DFT results

Calculations on the reaction Al-O + H2O → Al-OH + H-O of one molecule with one Al-O bond in amorphous phase of Zr2Al2O7 (at one 2.08 Å bond picked as typical, with the attacked Al bonded to 5 O, and the leaving O to 2 Al and 2 Zr at angles of 91°, 94° and 109° to the bond, at the transition state) with r2SCAN+rVV10 (remark: a learned potential made the glass; other bonds change too) yield an attacked-Al Bader charge of 2.48 e, a net atomic charge of the leaving O from Bader analysis of -1.42 e, a partial charge (Bader) on the molecule's O of -1.38 e and a net atomic charge of the transferred H from Bader analysis of 0.60 e.

With r2SCAN+rVV10, we obtain for the reaction Al-O + H2S → Al-SH + H-O of one molecule with one Al-O bond in amorphous phase of Al2O3 (at one 1.88 Å bond picked for a low transition state and for a low product, with the attacked Al bonded to 5 O, and the leaving O to 3 Al at angles of 94° and 131° to the bond, in the product) (remark: a learned potential made the glass; other bonds change too; the attacked bond doesn't fully break) an attacked-Al Bader charge of 2.50 e, a net atomic charge of the leaving O from Bader analysis of -1.54 e, a partial charge (Bader) on the molecule's S of -0.96 e and a net atomic charge of the transferred H from Bader analysis of 0.64 e.

With r2SCAN+rVV10, we obtain for the reaction Al-O + H2O → Al-OH + H-O of one molecule with one Al-O bond in amorphous phase of MgAl2O4 (at one 1.84 Å bond picked for a low transition state, with the attacked Al bonded to 5 O, and the leaving O to 2 Al and 1 Mg at angles of 94° and 141° to the bond, at the transition state) (remark: a learned potential made the glass; other bonds change too; leaves out any barrier to the bond's final parting) an attacked-Al Bader charge of 2.51 e, a net atomic charge of the leaving O from Bader analysis of -1.57 e, a partial charge (Bader) on the molecule's O of -1.38 e and a net atomic charge of the transferred H from Bader analysis of 0.62 e.

Calculations on the reaction Al-O + H2O → Al-OH + H-O of one molecule with one Al-O bond in amorphous phase of HfAl2O5 (at one 1.75 Å bond picked as typical, with the attacked Al bonded to 4 O, and the leaving O to 1 Al and 2 Hf at angles of 96° and 126° to the bond, with the molecule beside it, before it reacts) with r2SCAN+rVV10 (remark: a learned potential made the glass; other bonds change too) yield an attacked-Al Bader charge of 2.51 e, a net atomic charge of the leaving O from Bader analysis of -1.39 e, a partial charge (Bader) on the molecule's O of -1.40 e and a net atomic charge of the transferred H from Bader analysis of 0.67 e.

Calculations on the reaction Al-N + H2O → Al-OH + H-N of one molecule with one Al-N bond in amorphous phase of AlN (at one 1.86 Å bond picked for a low transition state, with the attacked Al bonded to 4 N, and the leaving N to 4 Al at angles of 86°, 107° and 162° to the bond, in the product) with r2SCAN+rVV10 (remark: a learned potential made the glass; other bonds change too; the molecule falls apart with no barrier; the attacked bond doesn't fully break) yield an attacked-Al Bader charge of 2.43 e, a net atomic charge of the leaving N from Bader analysis of -2.16 e, a partial charge (Bader) on the molecule's O of -1.51 e and a net atomic charge of the transferred H from Bader analysis of 0.44 e.

With r2SCAN+rVV10, we obtain for the reaction Al-O + H2O → Al-OH + H-O of one molecule with one Al-O bond in amorphous phase of Al3O3N (at one 1.74 Å bond picked for a low transition state, with the attacked Al bonded to 3 O and 1 N, and the leaving O to 3 Al at angles of 117° and 126° to the bond, at the transition state) (remark: a learned potential made the glass; other bonds change too; the attacked bond doesn't fully break) an attacked-Al Bader charge of 2.48 e, a net atomic charge of the leaving O from Bader analysis of -1.60 e, a partial charge (Bader) on the molecule's O of -1.44 e and a net atomic charge of the transferred H from Bader analysis of 0.64 e.